HSE predicts that Ca₂PdV₂O₈ (P2₁/c) has a theoretical Eg^dir of 3.62 eV and a theoretical band gap including spin-orbit coupling of 3.48 eV.

r²SCANh gives SrWON₂ (Pc) a theoretical Eg^dir of 2.22 eV and a density of 8.08 g/cm³.